Compound & Symmetry & Case & Theory & Remark & Formation energy [eV] \\
\hline
FeNiB2 & P21/m & neutral B vacancy (site 2 of 2), 32-atom host supercell, chemical potentials taken from the elemental phases & DFT-PBE & doubtful: it includes the strain energy of another functional's geometry & 1.08 \\
InCu3O2 & R-3m & neutral O vacancy, 24-atom host supercell, chemical potentials taken from the elemental phases & PBE+rVV10L & doubtful: it includes the strain energy of another functional's geometry & 1.95 \\
CdNiO2 & R-3m & neutral Ni vacancy, 32-atom host supercell, chemical potentials taken from the elemental phases & DFT-PBE & - & 1.52 \\
ordered Si0.5Ge0.5 & P3m1 & neutral Si vacancy, silicon-rich, 36 atoms/cell & DFT-PBE & doubtful: it includes the strain energy of another functional's geometry & 1.73 \\